## (0001) facet of Zr
GGA-PBEsol results
d-band centre of top-layer Zr relative to the Fermi level: 1.35 eV